orthorhombic zinc tin nitride (Pna2_1) by r2SCAN meta-GGA → formation energy -0.09 eV per atom
MnTcO3 (R-3) by r²SCAN+U+rVV10 → formation energy -1.86 eV per atom
Li3NiO2F2 (I4/mmm) by r²SCAN+U → formation energy -2.20 eV per atom
Li3Rh (Fm-3m) by r2SCAN meta-GGA → formation energy 0.00 eV per atom
Na4SnO4 (P-1) by GGA-PBE → formation energy -1.55 eV per atom
Hg3Te2Se (Cc) by r²SCAN+rVV10 → formation energy -0.18 eV per atom
CsCuHg2Se3 (P42/mmc) by HSE06 hybrid DFT → formation energy -0.55 eV per atom
KNi2AlO6 (Cm) by r²SCAN+rVV10 → formation energy -1.78 eV per atom
Li2Y2HgTeSe4 (P3m1) by r²SCAN+D4 → formation energy -1.54 eV per atom
EuSc2ThO6 (Pmn2_1) by r2SCAN meta-GGA → formation energy -3.77 eV per atom
FeNi6Ga (Fm-3m) by GGA-PBE → formation energy -0.17 eV per atom
Zr2Mn3Fe (C2) by r2SCAN meta-GGA → formation energy -0.10 eV per atom